initially bare monoclinic HfO<sub>2</sub> (-111) surface at a HBr coverage of 6.9 nm⁻², reaction HBr(g) → HBr(surface, split or whole), 1.31 nm² supercell by RPBE//r²SCAN+rVV10 (remark: not checked against measurements; a rebuilt layer, which a real surface needn't reach) → average ΔE of reaction over the coverage range from 5.3 per nm² to the present coverage 0.19 eV
I/Au(100) with 5.9 I atoms nm⁻² adsorbed on the originally clean surface, reaction I(g) → I(surface), 1.34 nm² supercell by rev-vdW-DF2//r²SCAN+rVV10 (remark: r2SCAN+rVV10 missed its lab check) → average reaction energy from zero to this coverage -2.32 eV
Br/Pd(111) with 11.4 Br atoms nm⁻² adsorbed on the originally clean surface, reaction Br(g) → Br(surface), 0.79 nm² supercell by rev-vdW-DF2//r²SCAN+rVV10 (remark: r2SCAN+rVV10 missed its lab check; a rebuilt layer, which a real surface needn't reach; its electronic state is in doubt; r2SCAN+rVV10's magnetism here may be an artefact) → average reaction energy from zero to this coverage -2.38 eV
reconstructed hydroxylated tetragonal SrTiO<sub>3</sub>(001) with SrO termination, μ2-OH bridging two Sr plus lattice OH, after adsorption of 5.0 HCl/nm², reaction HCl(g) → HCl(surface, split or whole), 1.21 nm² supercell by rev-vdW-DF2//r²SCAN+rVV10 (remark: not checked against measurements; a rebuilt layer, which a real surface needn't reach) → average reaction energy from zero to this coverage -1.62 eV, average ΔE of reaction over the coverage range from 3.3 per nm² to the present coverage -1.36 eV
GaN(10-10) with 2.0 × 10¹⁴ OH cm⁻² replaced by Br, starting from one OH per top Ga and one H per top N, reaction OH(surface) + HBr(g) → Br(surface) + H2O(g), 0.99 nm² supercell by HSE06//r²SCAN+rVV10 (remark: not checked against measurements) → average reaction energy from zero to this coverage -0.61 eV, average ΔE of reaction over the coverage range from 1.0 per nm² to the present coverage -0.59 eV
O/Nb(110) with 13.0 O atoms nm⁻² adsorbed on the originally clean surface, reaction H2O(g) → O(surface) + H2(g), 0.92 nm² supercell by rev-vdW-DF2//r²SCAN+rVV10 (remark: r2SCAN+rVV10 missed its lab check) → average reaction energy from zero to this coverage -2.13 eV
Cl/Ru(10-10) with 4.4 Cl atoms nm⁻² adsorbed on the originally clean surface, reaction HCl(g) → Cl(surface) + 1/2 H2(g), 0.92 nm² supercell by r²SCAN+rVV10 (remark: this method missed its lab check; its electronic state is in doubt; r2SCAN+rVV10's magnetism here may be an artefact) → average reaction energy from zero to this coverage -1.89 eV
bare ZrN(100) following oxygen adsorption, 1.2 × 10¹⁴ cm⁻² O added, reaction O(g) → O(surface), 0.84 nm² supercell by RPBE//r²SCAN+rVV10 (remark: not checked against measurements; a rebuilt layer, which a real surface needn't reach) → average reaction energy from zero to this coverage -6.11 eV